First-principles data

crystal & symmetry & functional & mean density of states in a window of roughly ±0.2 eV centred on E$_{F}$ [states/eV per atom] & polarization-averaged intraband plasma energy [eV] & Drude plasma frequency for light polarized in the basal plane [eV] & intraband plasma energy for polarisation parallel to the c axis [eV] & direction-averaged ρλ [10⁻¹⁶ Ω m²] & resistivity–mean free path product in the basal plane [10⁻¹⁶ Ω m²] \\
\hline
Hf2ZnGa3 & R-3m & r²SCAN & 0.366 & 3.196 & 3.301 & 2.974 & 21.73 & 20.64 \\